{"formula": "orthorhombic ZnCl2(010) covered by cubic KCl(100)", "xc": "r2SCAN+rVV10 with HSE06 band edges", "barrier height for holes going from the film to the substrate [eV]": -0.737, "barrier height for electrons going from the substrate to the film [eV]": 0.290}
{"formula": "P-3m1 MgI2(0001) on Fm-3m SnF3(111)", "xc": "r2SCAN+rVV10", "separation work [J m-2]": 0.136, "shortest interatomic distance across the interface [Å]": 3.35, "interfacial dipole [eV]": -0.231}
{"formula": "face-centered cubic Pb(110) on top of orthorhombic AlGaN2(100) [wurtzite (11-20)], fit 3", "xc": "r2SCAN+rVV10", "shortest interatomic distance across the interface [Å]": 2.42, "interfacial dipole [eV]": -0.696}
{"formula": "Fm-3m NaCl(110) on P42/mnm ZnF2(110), fit 2", "xc": "r2SCAN+rVV10 with HSE06 band edges", "barrier height for holes going from the film to the substrate [eV]": 1.47, "barrier height for electrons going from the substrate to the film [eV]": 2.00}
{"formula": "P-3m1 ZrTe2(0001) on P42/mnm ZnSb2O6(100)", "xc": "r2SCAN+rVV10", "remark": "this method failed a lab check: work of separation", "separation work [J m-2]": 0.320}
{"formula": "Er/Si(111)", "xc": "DFT-r2SCAN", "interfacial energy σ [J m-2]": -1.64}
{"formula": "cubic Rb2Te(111) with a cubic TiN(100) overlayer", "xc": "r2SCAN+rVV10 with HSE06 band edges", "remark": "this method failed a lab check: a barrier's change between two metals on one substrate", "n-type SBH [eV]": 0.391, "p-type SBH [eV]": 2.13}
{"formula": "hexagonal AuSn(10-10) on top of orthorhombic SrSnO3(010)", "xc": "r2SCAN+rVV10", "remark": "this method failed a lab check: work of separation", "separation work [J m-2]": 1.15}
{"formula": "Fm-3m RbBr(100) on Pmn21 AgCd2GaS4(100)", "xc": "r2SCAN+rVV10 with HSE06 band edges", "barrier height for holes going from the film to the substrate [eV]": -2.08, "barrier height for electrons going from the substrate to the film [eV]": 1.06}
{"formula": "F-43m AlAs(110) on Fd-3m Ge(110)", "xc": "r2SCAN+rVV10", "separation work [J m-2]": 2.11, "shortest interatomic distance across the interface [Å]": 2.47, "interfacial dipole [eV]": -0.288}
{"formula": "MnFeCoPt", "sg": "F-43m", "xc": "DFT-r2SCAN", "calculated band-gap energy [eV]": 0.00}
{"formula": "Fm-3m YSb(100) on F-43m GaSb(100)", "xc": "r2SCAN+rVV10", "remark": "this method failed a lab check: work of separation", "separation work [J m-2]": 1.11}